crystal	case	functional	remark	result
bilayer of WSSe (Se-W-S from the bottom) on MoSSe (Se-Mo-S from the bottom) in AbA AcA stacking	sites labeled bottom to top, uppercase for anions and lowercase for cations, strained to the same lattice parameter	rev-vdW-DF2	not checked against measurements; sensitive to the choice of valence shells	energy relative to AbA BaB stacking 72.86 meV per unit cell; interlayer spacing between the facing atomic planes 3.670 Å
bilayer of WSSe (S-W-Se from the bottom) on MoSe2 midway between AbA BaB and AbA CbC stacking	sites labeled bottom to top, uppercase for anions and lowercase for cations, strained to the same lattice parameter	HSE06-D3(BJ) on r2SCAN+rVV10 geometries	not checked against measurements; sensitive to the layer spacing, which this method didn't relax	energy relative to AbA BaB stacking 34.02 meV per unit cell
bilayer of H-WSTe (S-W-Te from the bottom) on MoSe2 midway between AbA BaB and AbA CbC stacking	sites labeled bottom to top, uppercase for anions and lowercase for cations, strained to the same lattice parameter	optB86b-vdW	not checked against measurements; sensitive to the choice of valence shells	energy relative to AbA BaB stacking 18.95 meV per unit cell; interlayer spacing between the facing atomic planes 3.206 Å